Simulation summary

MnRuNiAl (space group #216) (+2.25% uniaxial strain along [001]) was studied in WC, where its near-Fermi-level density of states (DOS, window half-width ≈ 0.2 eV) equals 0.680 states/eV per atom, its average Fermi velocity equals 1.538 10⁵ m/s, its DOS spin polarization near E$_F$ equals 68.64 % and its maximum local spin moment equals 3.040 Bohr magnetons.
Al$_5$As$_2$Sb$_3$ (space group #119) was studied in r2SCAN meta-GGA (remark: without LO-TO splitting), where its highest-frequency Γ mode without LO–TO splitting equals 361 cm^-1.
ZrAl$_2$ (zirconium dialuminide) (space group #191) (-3% uniaxial strain along [1-100]) was studied in r2SCAN meta-GGA (remark: without LO-TO splitting), where its highest-frequency Γ mode without LO–TO splitting equals 444 cm^-1.
CaLa$_2$VO$_6$ (space group #148) was studied in HSE06 hybrid DFT, where its maximum local spin moment equals 0.836 Bohr magnetons.
Within DFT (PBEsol), SrBaZnN$_2$ (space group #107) is found to have an elastic tensor component C$_{13}$ of 44.14 GPa, an elastic tensor component C$_{33}$ of 146.0 GPa, an elastic tensor component C$_{44}$ of 17.51 GPa, a Poisson's ratio (Hill) of 0.305, an aggregate compressional wave velocity V$_P$ of 4.448 km s⁻¹ and a speed of sound (shear waves, polycrystal) of 2.355 km s⁻¹.
SrVNO$_2$ (space group #99) was studied in DFT (PBEsol), where its shear modulus (VRH average) equals 24.76 GPa, its modulus of elasticity (Hill average) equals 68.55 GPa, its highest phonon frequency at q = 0 for the cell used in the calculation equals 991.6 cm^-1 and its Poisson's ratio (Hill) equals 0.384.
kesterite Cu$_2$ZnGeTe$_4$ (+1% biaxial strain in the (110) plane) was studied in PET-OMat-S (machine-learned potential) (remark: without LO-TO splitting), where its highest-frequency Γ mode without LO–TO splitting equals 200 cm^-1.
PRhF$_6$ (space group #148) was studied in DFT (PBEsol), where its lowest zone-centre optic mode frequency (negative when imaginary) equals 89.03 cm^-1.